cubic In2O3, P_{i}, charge +5
functional: PBEsol (partly with r2SCAN force constants) + T-matrix
remark: not checked against measurements; the defect's scattering is probably a little low; a charged defect's resonance can depend on the cell's size; rough, as an atom is too loosely held to be harmonic
first (lowest) phonon-scattering resonance frequency, from phase shifts, whether sharp or broad: 0.79 THz

beta-SiC, La_{C}, charge +3, La relaxed off the site
functional: HSE06 (partly with r2SCAN force constants) + T-matrix
remark: not checked against measurements; the defect's scattering is probably a little low; a charged defect's resonance can depend on the cell's size; from a small supercell, whose images affect the defect strongly
first (lowest) phonon-scattering resonance frequency, from phase shifts, whether sharp or broad: 2.9 THz